Formula	Symmetry	Case	Functional	Work function [eV]
S28Ti15	P312	(0001) surface plane	r2SCAN+D4	5.65
GaGeHf4	I422	(1 1 1) surface plane	r2SCAN meta-GGA	3.93
Zr2Be2C3	R-3m	(01-18) surface	r2SCAN meta-GGA	4.05
Ca4InO	Cmcm	(1 1 0) surface plane	r2SCAN+rVV10	2.83
CeOs2	Fd-3m	(3 3 1) surface plane	r2SCAN meta-GGA	3.40
Au4Ca2Rb	Immm	(1 1 2) surface plane	r2SCAN meta-GGA	2.77
Ge2PtRb2	P-1	(0 0 1) surface plane	r2SCAN+rVV10	1.78
CSi3Ta2Zr3	P63/mcm	(11-20) surface plane	r2SCAN meta-GGA	4.41